Simulation summary

r²SCAN predicts that Cu2B2S3Se (P1, No. 1) has a hole mass (harmonic mean over directions) of 0.533 m_e and an energy relative to the C2 order with 50% unlike pairs of 3.186 meV/atom.

GGA-PBEsol gives Pd8Ge2Bi (C2/m) a calculated band gap of 0.0 eV.

MS0 predicts that NbVF6 (Fm-3m, No. 225) (remark: not the ground state) has a formation energy of -3.0 eV per atom.

r2SCAN+D3(BJ) predicts that NbW3S5Te3 (P3m1, No. 156) ((0001) in-plane biaxial strain of -1.5%) has a lattice constant a of 3.285 Å, a lattice constant c of 26.05 Å, a density of 8.099 g/cm³, a mean distance to the nearest neighbour of 2.498 Å, a shortest distance from W to its first shell of neighbours of 2.405 Å and a longest distance from W to its first shell of neighbours of 2.708 Å.